An interstitial H atom in LuOs2BeC (space group Cmcm) was studied in DFT-r2SCAN, where its single-atom hydrogen binding energy in the host equals -0.56 eV, its effective volume of one added hydrogen atom equals 2.2 Å3 and its ΔM_tot of the cell on adding one H atom equals 0.00 μ_B.